1. CaSrSbI (space group P4/mmm): r2SCAN+D3(BJ) bulk modulus 32 GPa
2. Hf2Nb4B5 (space group C2): PET-OMat-S (machine-learned potential) bulk modulus 187 GPa
3. ordered AlP0.5Sb0.5 (space group P3m1): MACE-MPA-0 (machine-learned potential) bulk modulus 71 GPa
4. In2Al4P3As3 (space group Cm): PET-OMat-S (machine-learned potential) bulk modulus 67 GPa
5. barium metal (space group Im-3m): DFT (PBE) bulk modulus 9 GPa [measured: bulk modulus = 10.3 GPa (bcc)]
6. NiCo2Mn (space group Pmm2): MEAM (force field) bulk modulus 188 GPa
7. MoHfN2 (space group P-6m2): SevenNet-l3i5 (machine-learned potential) bulk modulus 376 GPa
8. Ni2FeMn (space group I-4m2): PET-OMat-S (machine-learned potential) bulk modulus 52 GPa
9. AlGaIn3P5 (space group Imm2): DFT (PBEsol) bulk modulus 74 GPa
10. Re4KRbAs4 (space group C2/m): PET-OMat-S (machine-learned potential) (remark: doubtful: it relaxed to a cell whose proportions differ from the given one's by over 8%) bulk modulus 75 GPa
11. HgCd2SeTe2 (space group P3m1): DFT (PBEsol) bulk modulus 45 GPa
12. SnGa2Ag9 (space group P-3m1): PET-MAD-S 1.6 (machine-learned potential) bulk modulus 75 GPa
13. VTa2C3 (space group Immm): PET-MAD-S 1.6 (machine-learned potential) bulk modulus 250 GPa
14. Au2WS4 (space group P-42m): PBE+D3(BJ) bulk modulus 30 GPa
15. indium(III) antimonide: PET-OMAD-S (machine-learned potential) bulk modulus 49 GPa [measured: bulk modulus = 47 GPa (zincblende)]
16. GaAlSc2O6 (space group R3): SevenNet-0 (machine-learned potential) bulk modulus 197 GPa